Computed values

[r2SCAN] CoPtO2 (#166), at p = 5 GPa: electronic DOS in a window of about ±0.2 eV centered on the Fermi energy = 0.127 states/eV per atom
[r2SCAN] TaRh2 (Cmmm), +1.6% biaxial strain in the (001) plane (remark: without LO-TO splitting): highest Γ-point phonon frequency = 233 cm^-1
[r2SCAN] AlCuFe (#129): electronic DOS in a window of about ±0.2 eV centered on the Fermi energy = 0.403 states/eV per atom, spin polarization near EF = -26.03 %, largest local spin magnetic moment μ_spin = 2.489 μB
[r2SCAN] NaAgTe (P63/mmc): conduction-band effective mass = 0.09 m0
[PBEsol] GaInZn4Y6 (#12): V/N = 22.5 Å3/atom
[r2SCAN] Sc2S3 (#167), +0.8% isotropic strain within the (11-20) plane: wavenumber of the lowest-lying optical phonon at the Brillouin zone centre (negative if imaginary) = 122.4 cm^-1, ε∞ (isotropic average) = 7.405, directionally averaged long-wavelength refractive index = 2.721
[r2SCAN] ScAlO3 (#11): heat of formation = -3.49 eV/atom
[PBEsol] CoLaPoO6 (#149), +1.5% isotropic strain within the (0001) plane (remark: without LO-TO splitting): highest Γ-point phonon frequency = 634 cm^-1
[r2SCAN] ZnAu2SiS4 (#31), (001) biaxial strain, ε∥ = -3.6%, ε⊥ = 0 (remark: without LO-TO splitting): highest Γ-point phonon frequency = 536 cm^-1
[PBEsol] In2ZnTi (#123): wavenumber of the lowest-lying optical phonon at the Brillouin zone centre (negative if imaginary) = 98.73 cm^-1, basal-plane resistivity due to electron-phonon scattering at 300 K = 10.14 μΩ·cm, phonon contribution to the c-axis resistivity at 300 K = 9.403 μΩ·cm, electron-phonon coupling constant λ = 0.161, electron mean free path at 300 K = 17.32 nm
[Stillinger-Weber (force field)] Cd4Zn2Se5Te (P3m1): V/N = 26.8 Å3/atom
[r2SCAN+SOC] SnCdCu2STe3 (#8) (remark: doubtful: it includes the strain energy of another functional's geometry): heat of formation = -0.32 eV/atom